{"formula": "triclinic CuGe12Si16P3", "sg": "P1, No. 1", "xc": "HSE06 hybrid DFT", "valence band complexity factor N_v*K* from HSE06": 2.9, "hole mass m_h along the lowest-mass direction with the HSE06 hybrid functional [m_0]": 0.17, "m_h* in the heaviest direction (HSE06) [m_0]": 3.66, "smallest HSE06-calculated vertical energy distance from the hole band to the next band near the VB edge [eV]": 0.05, "assured hole Fermi surface complexity factor (HSE06)": 2.9, "assured hole DOS mass m_dh calculated with the HSE06 hybrid functional [m_0]": 0.75}
{"formula": "CdIn4As4Se", "sg": "R3m", "xc": "HSE06 hybrid DFT", "valence band complexity factor N_v*K* from HSE06": 1.6, "hole mass m_h along the lowest-mass direction with the HSE06 hybrid functional [m_0]": 0.20, "m_h* in the heaviest direction (HSE06) [m_0]": 9.18, "smallest HSE06-calculated vertical energy distance from the hole band to the next band near the VB edge [eV]": 0.14, "assured hole Fermi surface complexity factor (HSE06)": 1.6, "assured hole DOS mass m_dh calculated with the HSE06 hybrid functional [m_0]": 0.41}
{"formula": "hexagonal Ga4Se3S", "sg": "P63mc, No. 186", "xc": "HSE06 hybrid DFT", "valence band complexity factor N_v*K* from HSE06": 2.5, "hole mass m_h along the lowest-mass direction with the HSE06 hybrid functional [m_0]": 0.17, "m_h* in the heaviest direction (HSE06) [m_0]": 1.73, "smallest HSE06-calculated vertical energy distance from the hole band to the next band near the VB edge [eV]": 0.29, "assured hole Fermi surface complexity factor (HSE06)": 2.5, "assured hole DOS mass m_dh calculated with the HSE06 hybrid functional [m_0]": 0.78}
{"formula": "rhombohedral Ti8O13", "sg": "R-3, No. 148", "xc": "HSE06 hybrid DFT", "valence band complexity factor N_v*K* from HSE06": 0.9, "hole mass m_h along the lowest-mass direction with the HSE06 hybrid functional [m_0]": 0.63, "m_h* in the heaviest direction (HSE06) [m_0]": 0.98, "smallest HSE06-calculated vertical energy distance from the hole band to the next band near the VB edge [eV]": 0.32, "assured hole Fermi surface complexity factor (HSE06)": 0.9, "assured hole DOS mass m_dh calculated with the HSE06 hybrid functional [m_0]": 0.77}